Simulation summary

Task: estimate the optB88-vdW//rev-vdW-DF2 result for the reaction CN* → C* + N* on Al/Co-terminated CoAl(110) precovered with 4.4 N per nm² (0.91 nm² cell) (remark: the same calculation in rev-vdW-DF2 missed its lab check on clean surfaces' barriers; the program warned about an electronic state; the layer rearranges into a higher form than its reference, and a lower one may exist; the surface itself rearranges).
Answer: reverse activation barrier from the separately adsorbed products 0.93 eV

Q: What does RPBE//rev-vdW-DF2 give for Si$_3$H$_8$(ads) → SiH$_3$SiH$_2$SiH$_2$(ads) + H(ads) over EtCp-precovered (1.9 per nm²) Ni/Si-terminated NiSi(111) (1.54 nm² cell) (remark: a lower path, on which other bonds change too, may exist)?
A: The reverse activation barrier from the separately adsorbed products is 2.15 eV and the energy of the transition state relative to the gas-phase reactant is 1.47 eV.

Task: estimate the r2SCAN+rVV10//rev-vdW-DF2 result for the reaction Mo((CH3)3CN)2(N(CH3)2)2* → Mo((CH3)3CN)2(CH3NCH2)(N(CH3)2)* + H* on Mo(110) precovered with 24.0 B per nm² (1.75 nm² cell) (remark: the same calculation in rev-vdW-DF2 missed its lab check on clean surfaces' barriers; the search may have missed a lower arrangement of the layer; the products may have a lower form, or attract).
Answer: reverse activation barrier from the separately adsorbed products 0.89 eV

Q: What does optB88-vdW//rev-vdW-DF2 give for the reaction CH3CH2I* → CH3CHI* + H* on Ir(111) precovered with 3.1 acac per nm² (1.61 nm² cell, acac: acetylacetonate) (remark: the same calculation in rev-vdW-DF2 missed its lab check on clean surfaces' barriers; the layer rearranges into a higher form than its reference, and a lower one may exist; the layer rearranges into a lower form than its reference; the layer has a lower arrangement that the search missed; the search may have missed a lower arrangement of the layer)?
A: The reverse activation barrier from the separately adsorbed products is 1.22 eV.

Q: What does optB88-vdW//rev-vdW-DF2 give for the surface reaction HI(a) → H(a) + I(a) over Si-terminated TaSi$_2$(10$\bar{1}$2) precovered by Si at 7.9 per nm² (1.53 nm² cell) (remark: the same calculation in rev-vdW-DF2 missed its lab check on clean surfaces' barriers; the surface itself rearranges)?
A: The reverse activation barrier from the separately adsorbed products is 1.16 eV.

Task: estimate the r2SCAN+rVV10//rev-vdW-DF2 result for the reaction HCOOH* → HCO* + OH* on Ru(10-15) precovered with 1.2 dmbd per nm² (1.69 nm² cell, dmbd: 2,3-dimethylbutadiene) (remark: the same calculation in rev-vdW-DF2 missed its lab check on clean surfaces' barriers).
Answer: reverse activation barrier from the separately adsorbed products 1.74 eV

Q: What does r2SCAN+rVV10//rev-vdW-DF2 give for SiH$_3$Cl* → SiH$_3$* + Cl* on CsCl-type RuSi(110), Ru/Si termination, 16.5 Ru per nm² precoverage (0.97 nm² cell) (remark: the same calculation in rev-vdW-DF2 missed its lab check on clean surfaces' barriers; the surface itself rearranges; the program warned about an electronic state; may include the slab's own magnetism; only an estimate, as no saddle converged; a reactant or product has no intact minimum)?
A: The reverse activation barrier from the separately adsorbed products is 3.78 eV.

Q: What does optB88-vdW//rev-vdW-DF2 give for the reaction CH2C* → CHC* + H* on Al-terminated Al3Ti(110) precovered with 10.7 C per nm² (1.4 nm² cell) (remark: the same calculation in rev-vdW-DF2 missed its lab check on clean surfaces' barriers; the surface itself rearranges; the layer rearranges into a higher form than its reference, and a lower one may exist; the layer rearranges into a lower form than its reference; the layer has a lower arrangement that the search missed; counts from the reactant's rearranged layer; may include a further rebuilding of the surface)?
A: The reverse activation barrier from the separately adsorbed products is 0.96 eV.

Task: estimate the rev-vdW-DF2 result for the SiH$_3$SiH$_2$–H bond-breaking step Si$_2$H$_6$* → SiH$_3$SiH$_2$* + H* on Si-terminated NiSi$_2$(111) with 5.2 CH$_2$CHCH$_2$ nm⁻² preadsorbed (1.15 nm² cell) (remark: this method missed its lab check on clean surfaces' barriers; the surface itself rearranges; the layer rearranges into a higher form than its reference, and a lower one may exist; the layer has a lower arrangement that the search missed; counts from the reactant's rearranged layer; the search may have missed a lower arrangement of the layer).
Answer: reverse activation barrier from the separately adsorbed products 1.80 eV

Q: What does RPBE//rev-vdW-DF2 give for SiH$_3$CH$_3$* → CH$_3$* + SiH$_3$* on silicon-terminated tetragonal MoSi$_2$(112) with 6.5 preadsorbed Br/nm² (1.24 nm² cell) (remark: the surface itself rearranges; the layer rearranges into a higher form than its reference, and a lower one may exist; the layer has a lower arrangement that the search missed)?
A: The reverse activation barrier from the separately adsorbed products is 2.63 eV.

Task: estimate the optB88-vdW//rev-vdW-DF2 result for the reaction NiCl2* → NiCl* + Cl* on Ni-terminated δ-Ni2Si(100) (axes b < a < c) precovered with 3.8 N(CH3)2 per nm² (1.05 nm² cell) (remark: the same calculation in rev-vdW-DF2 missed its lab check on clean surfaces' barriers; the layer rearranges into a higher form than its reference, and a lower one may exist; the surface itself rearranges).
Answer: reverse activation barrier from the separately adsorbed products 0.32 eV

Task: estimate the optB88-vdW//rev-vdW-DF2 result for CH$_3$CH$_2$OH* + F* → CH$_3$CH$_2$O* + HF* on Rh(111) (9.9 F/nm² precoverage) (1.01 nm² cell) (remark: the same calculation in rev-vdW-DF2 missed its lab check on clean surfaces' barriers; an adsorbed state may be short-lived).
Answer: reverse activation barrier from the separately adsorbed products 1.11 eV

Q: What does r2SCAN+rVV10//rev-vdW-DF2 give for the surface reaction SiHCl$_3$_ad → SiHCl$_2$_ad + Cl_ad on Si-terminated WSi$_2$(112) (tetragonal phase) in the presence of 6.4 coadsorbed Br per nm² (1.24 nm² cell) (remark: the same calculation in rev-vdW-DF2 missed its lab check on clean surfaces' barriers; the surface itself rearranges; the layer rearranges into a higher form than its reference, and a lower one may exist; the layer has a lower arrangement that the search missed; the barrier may be too high, as the path starts above the reactants' lowest state)?
A: The reverse activation barrier from the separately adsorbed products is 1.94 eV.